Calculated properties

Within r2SCAN meta-GGA, Au2ZnMgK2Se4 (C222) (remark: doubtful: the cell and its end members may not have kept one structure) is found to have an E_mix (ref. KMgAuSe2 and KZnAuSe2, both P2/c) of 3.913 meV per atom.